HSE06 ΔSCF on r²SCAN geometries predicts that a Ga atom (with a share of the trapped electrons; neighbours O at 1.86, 1.87 and 1.94 Å; nearest metal Ga at 2.47 Å; 3.95 Å from the defect) at interstitial H (charge -1; as a hydroxyl; nearest metals Zn at 2.4 Å, In at 2.6 Å, Ga at 2.6 Å, Ga at 2.6 Å and Zn at 2.7 Å) in amorphous indium gallium zinc oxide with an atomic ratio of In:Ga:Zn = 1:3:6 (remark: not checked against measurements; a learned potential made the glass; metals trap two of the electrons, and in HSE06 such forms are almost never as stable as charge +1; without the cell's charged background, about 0.2 eV higher per unit of positive charge) has a gallium 2p core-level binding energy minus its mean value in the film without defects of -0.98 eV.
transition-state theory on RPBE gives Hf/Ni(100), single adatom at a close-packed step (remark: the same calculation in r2SCAN+rVV10 missed its lab check on barriers; the adatom is metastable, as it's lower once it enters or rearranges the surface; the prefactor is assumed, and may be tenfold off) a step-edge exchange rate per path for adatom descent at 25 °C of 1400 s⁻¹, a step-edge exchange rate per path for adatom descent at 100 °C of 94000 s⁻¹, a step-edge exchange rate per path for adatom descent at 250 °C of 1.1e+07 s⁻¹ and a step-edge exchange rate per path for adatom descent at 400 °C of 1.6e+08 s⁻¹.